1. O2PrRb (R-3m): r2SCAN bulk modulus B 75 GPa
2. Li3Pd (Fm-3m): r2SCAN bulk modulus B 38 GPa
3. BaSnP (P4/nmm): r2SCAN bulk modulus B 38 GPa
4. Mo4Nb5Ta2 (C2/m): r2SCAN bulk modulus B 213 GPa
5. Ni7SnGe12O32 (Cm): r2SCAN+U bulk modulus B 152 GPa
6. Ba4NiO12Re2 (R3m): r2SCAN bulk modulus B 93 GPa
7. Ag2In2S6Si (Cc): r2SCAN bulk modulus B 38 GPa
8. CaCoO10Si4 (P4/ncc): r2SCAN+U bulk modulus B 106 GPa
9. FI2La (P63/mmc): r2SCAN+rVV10 bulk modulus B 27 GPa
10. CTaV (P3m1): r2SCAN+rVV10 bulk modulus B 255 GPa
11. COSc2 (R-3m): r2SCAN+rVV10 bulk modulus B 176 GPa
12. AuCuGa2O4 (P-6m2): r2SCAN bulk modulus B 177 GPa
13. Hg2Se8Sn3 (C2/m): r2SCAN+rVV10 bulk modulus B 37 GPa
14. Cl6RbTa (R-3): r2SCAN+rVV10 bulk modulus B 16 GPa
15. Hf5Sn2 (Cmcm): r2SCAN bulk modulus B 111 GPa
16. AlCeCu2Ni2 (Cmmm): r2SCAN bulk modulus B 117 GPa